Simulation summary

PBE+D3 gives hexagonal barium sulfide (BaS) in No. 194 ([1-100] axis strained by +2.4%, remaining dimensions unchanged) a strain energy of 3.479 meV per atom and a uniaxial normal stress (compression negative) of 1.590 GPa.
DFT (PBE) predicts that trigonal C5 Ge1 Si6 in No. 157 (+1.5% axial strain in the [11-20] direction) has a calculated band gap Eg of 1.33 eV.
DFT (PBEsol) predicts that orthorhombic Ga3 Pt5 in No. 65 (at 15 gigapascals) has a DOS within ~0.2 eV of EF of 0.328 states/eV per atom.
r2SCAN meta-GGA predicts that Rb4CdNi3F12 in R-3m has a maximum atom-resolved spin moment of 1.750 μ_B.